compound; space group; system; measured; theory; remark; result
MgFeGaTe4; Pm; -; -; r2SCAN; -; calculated band-gap energy 0.42 eV
iodine(III) chloride; P-1; -; formation enthalpy = -90 kJ/mol (298 K); r2SCAN+rVV10; -; formation enthalpy -0.35 eV per atom
ferrous sulfide; Pnnm; -; -; r2SCAN; -; "current spin polarization along the optimal direction 3 %; largest altermagnetic band splitting 0.12 eV; mean altermagnetic band splitting 0.023 eV; E(lowest non-altermagnetic order) − E(lowest altermagnetic order) 198.9 meV per magnetic atom"
Ag2AuAsS4; Pmn21; -; -; r2SCAN+rVV10; -; V/N 21.7 Å³ per atom
Be4MnN4Cl; I-4; -; -; r2SCAN+rVV10; -; calculated Eg (direct) 1.51 eV
ScPt2Sn2; P21/m; -; -; r2SCAN; -; formation enthalpy -0.85 eV per atom
TlAg2PO4; I-42m; -; -; HSE06; -; formation enthalpy -1.30 eV per atom
CsCuHgSe2; Cccm; -; -; r2SCAN+rVV10; -; calculated band-gap energy 0.39 eV
Na4HgIn2Ga; P-4m2; -; -; r2SCAN; -; formation enthalpy -0.21 eV per atom
Cs2CdPdCl6; I4/mmm; -; -; r2SCAN+rVV10; -; net spin moment 0.00 μ_B/atom
CH3I; Pnma; -; -; diffusion Monte Carlo on cohesion (with LDA's fixed nodes); -; DMC cohesive energy 3.35 eV per atom
CaCdO2; P63/mmc; -; -; r2SCANh; -; V/N 13.3 Å³ per atom
BaCuSe2; Cmce; -; -; r2SCAN; -; V/N 24.6 Å³ per atom
Cs3V4F12; R3m; -; -; r2SCAN+U; the magnetic order is undecided; "maximum on-site magnetic moment 2.25 μ_B; magnetization 0.00 T; ferromagnetic stabilization energy relative to the lowest competing magnetic order -3 meV per magnetic atom"
PaFe4P12; Im-3; -; -; HSE06; -; calculated Eg (direct) 1.29 eV
Fe3CrO6; C2; -; -; r2SCAN+U; -; calculated band-gap energy 1.25 eV
BaRh2Zn; R-3m; -; -; PBEsol, harmonic; -; "minimum PBEsol ω_opt at Γ (< 0 if imaginary) 54 cm^-1; PBEsol wavenumber of the highest mode at q = 0 with no LO-TO correction 251 cm^-1; lowest cell-doubling zone-boundary phonon frequency from PBEsol (imaginary frequencies given as negative) 31 cm^-1; most negative phonon frequency (PBEsol, 0 if no imaginary modes) 0 cm^-1; maximum lattice vibrational frequency at the PBEsol level 252 cm^-1; PBEsol mean phonon frequency ⟨ω⟩ 121 cm^-1"
Rb2InAlH4; Pmma; -; -; DD-RSH-CAM with spin-orbit coupling; -; calculated minimum direct energy gap less the fundamental gap with the dielectric-dependent range-separated hybrid DD-RSH-CAM 0.00 eV
Sr3Ti2Tc2O11; Cmm2; -; -; r2SCAN+U; -; calculated band-gap energy 0.94 eV
Ni2Mn5O12; P-1; -; -; PBE; -; V/N 10.1 Å³ per atom
BaTiF6; R-3m; -; -; G₀W₀@r2SCAN; -; "minimum direct gap from r²SCAN-based G₀W₀ 8.81 eV; Eg,dir − Eg (G0W0 on r2SCAN) 0.13 eV"
BaPbHgF6; Imm2; -; -; r2SCAN; -; V/N 17.0 Å³ per atom
Co2TiO5; Cc; -; -; r2SCAN+rVV10; -; net spin moment 0.00 μ_B/atom
LuRu2C2; R-3m; spin-restricted; -; r2SCAN; -; formation enthalpy -0.13 eV per atom
LiBa2AgBi2; P-6m2; -; -; HSE06; -; "calculated Eg (direct) 0.34 eV; density ρ 6.68 g cm⁻³; formation energy ΔEcp relative to the most competing phases 0 meV/atom"
TaMnB2; Pmc21; -; -; r2SCAN; -; net spin moment 0.57 μ_B/atom
TiAuIn; Cmcm; -; -; r2SCAN; -; "maximum on-site magnetic moment 1.22 μ_B; magnetization 0.00 T; abs(P(EF)) 0.0 %; ferromagnetic stabilization energy relative to the lowest competing magnetic order -19 meV per magnetic atom"
Fe2Ir; P4/nmm; -; -; r2SCAN; -; net spin moment 2.33 μ_B/atom
Sc6Hg2B; P-3m1; -; -; r2SCAN; -; net spin moment 0.08 μ_B/atom
CsCoS2; Cmcm; -; -; r2SCAN; -; V/N 26.5 Å³ per atom
LiMnP; P42/mmc; -; -; r2SCAN+rVV10; -; formation enthalpy -0.69 eV per atom
dilithium cuprate; Immm; -; -; PBE; -; "rigidity modulus 44 GPa; Young modulus 114 GPa"